| crystal | theory | result |
|---|---|---|
| gaseous NbF5(NMe3) | PBE0-D3(BJ) | d_min(Nb-F), central atom to ligand 1.844 Å; maximum centre–ligand Nb–F bond distance 1.870 Å; Nb-N internuclear separation (center-ligand) 2.401 Å; IAO charge on the central Nb 2.15 e; q_Bader(Nb), central atom 3.12 e |
| gaseous NbF5(PH3) | PBE0-D3(BJ) | d_min(Nb-F), central atom to ligand 1.836 Å; maximum centre–ligand Nb–F bond distance 1.868 Å; Nb-P internuclear separation (center-ligand) 2.816 Å; IAO charge on the central Nb 2.10 e; q_Bader(Nb), central atom 3.08 e |